Simulation summary

HSE06 ΔSCF on r²SCAN+rVV10 geometries gives a surface Hf atom (bonded to 5 F and O, and to O of the adsorbate; 1.8 Å below the adsorbate-free surface's top heavy atom) beside intact adsorbed H2O2 on F/a-HfO<sub>2</sub> at 6.7 F atoms nm⁻² (areal coverage of 0.84 per square nanometer) (remark: its lab check passed, but had no case like this; one small patch, and a learned potential made the glass; the surface is metastable, as it has a lower form; a bond of the surface opens; less sure for a transition metal in a compound) a core-level Hf 4f7/2 binding-energy shift (relative to the substrate's own line) of 1.53 eV.
optB88-vdW on rev-vdW-DF2 geometries predicts that an ordered monolayer of the carboxylic acid C11H5F17O2 (R-COOH → RCOO* + H*, R = 1H,1H,2H,2H-perfluorodecyl, H* on a surface anion) on bare (001)-oriented monoclinic ZrO<sub>2</sub> surface (3.73 × 10¹⁴ molecules/cm², 1 per cell) (remark: this kind of calculation missed its lab check; such changes were mostly too negative; the surface may rebuild to a lower form; includes a rearrangement of the surface) has a change in work function on coating (the step in the vacuum level, with no band bending) of 0.29 eV.
CCSD(T)//ωB97X-D3(BJ) gives the gas-phase dissociative electron attachment e⁻ + SiPhF3 → SiF3⁻ + Ph (remark: not checked against measurements) a thermochemical threshold energy at 0 K of 2.36 eV.
r²SCAN+rVV10 predicts that the reaction PH3(g) + CH3* → PH2* + CH4(g) (exchange with a surface group; the molecule's H atom bonds to the surface group's C atom, and the rest of the molecule stays on the surface) at a surface Ga atom on otherwise clean GaP(110) (a neighbouring P bears H, 1.25 nm² cell) has a zero-point correction to the activation barrier (from the adsorbed state) of -0.09 eV, a zero-point correction to the transition-state energy (relative to the separated reactants) of -0.01 eV, a zero-point correction to the adsorption energy before reaction of 0.08 eV and a zero-point correction to the reaction energy (from the separated reactants to the separated products) of 0.07 eV.
RPBE//rev-vdW-DF2 predicts that SiF<sub>2</sub>I<sub>2</sub>* dissociation to SiF<sub>2</sub>I* + I* over the hexagonal MoSi<sub>2</sub>(10-11) surface with Si termination has an energy of the transition state relative to the gas-phase reactant of 0.78 eV.
r²SCAN with semicore states gives a Ga atom (bonded to 5 O at 1.91 to 1.99 Å) in Ga<sub>2</sub>O<sub>3</sub> with an amorphous structure (quenched sample no. 8, free of defects) (remark: such values missed their lab check; a learned potential made the glass) a quadrupole coupling C_Q of ⁷¹Ga of 28.3 MHz.
TASK on r²SCAN geometries gives GaAs (F-43m) at a substitutional Hg doping level of 3.4×10²⁰ cm⁻³ (Ga-site dopant fraction x = 1.56%) (neutral dopants arranged periodically, fixed undoped r2SCAN cell, without spin-orbit interaction) (remark: the same calculation in HSE06 missed its lab check) a rise of the absorption edge of 0.174 eV, an optical effective mass of the holes of 0.424 m_e and a unscreened plasma energy of 1.06 eV.
RPBE//r²SCAN+rVV10 predicts that the etch step (*O)SiF3 + ClF3(g) → *OClF2 + SiF4(g) (ClF3 breaking the last Si-O back bond; once the site has reacted with 1 HF) on F-terminated α-quartz SiO<sub>2</sub>(0001) (9.7 F/nm²) (1.44 nm² supercell) (remark: r2SCAN+rVV10 missed its lab check on barriers; a higher saddle may lie on the way; a lower path may exist; the saddle covers only a later part of the step) has an activation barrier (from the adsorbed state) of 2.54 eV, a transition-state energy (relative to the separated reactants) of 2.74 eV and an overall barrier (largest rise from any state to a later one, desorption included) of 2.74 eV.